Q: What does LDA give for cubic intermetallic MoWMnAl in F-43m, No. 216 (remark: doubtful)?
A: The volume is 14 Å³/atom.

Q: What does PBEsol give for tetragonal intermetallic Ti4RuAg in P4/mmm, No. 123?
A: The volume is 16 Å³/atom.